B2BaO7Sb2 (space group R32) by r2SCAN → density 5.15 g cm⁻³, energy relative to competing phases 12 meV atom⁻¹, E_coh per atom 5.52 eV atom⁻¹
MoTiZr (space group Imma) by r2SCAN → density 7.02 g cm⁻³, energy relative to competing phases 23 meV atom⁻¹, total density of states (TDOS) at EF 1.15 per eV per atom
AlCuEr2 (space group P4/mmm) by r2SCAN → density 8.32 g cm⁻³, energy relative to competing phases 31 meV atom⁻¹, total density of states (TDOS) at EF 0.61 per eV per atom
MoTe2 (molybdenum(IV) telluride) (space group P-6m2) by rev-vdW-DF2 → density 7.54 g cm⁻³, energy relative to competing phases 9 meV atom⁻¹; vs experiment: MoTe2 (P63/mmc): density = 7.7 g/cm³
Cd2OSr6 (space group P21/c) by r2SCAN+rVV10 → density 4.11 g cm⁻³, energy relative to competing phases 58 meV atom⁻¹, E_coh per atom 2.68 eV atom⁻¹, total density of states (TDOS) at EF 0.71 per eV per atom
CCdZr2 (space group P63/mmc) by r2SCAN → density 6.93 g cm⁻³, energy relative to competing phases 29 meV atom⁻¹, E_coh per atom 5.64 eV atom⁻¹, total density of states (TDOS) at EF 0.53 per eV per atom
MnP-type palladium monogermanide (space group Pnma) by PBEsol → density 9.40 g cm⁻³, energy relative to competing phases -66 meV atom⁻¹, total density of states (TDOS) at EF 0.26 per eV per atom
C49 TiSi2 (space group Cmcm) by r2SCAN+rVV10 → density 4.09 g cm⁻³, energy relative to competing phases -31 meV atom⁻¹, E_coh per atom 5.43 eV atom⁻¹, total density of states (TDOS) at EF 0.24 per eV per atom; vs experiment: density = 3.9 g/cm³ (C49)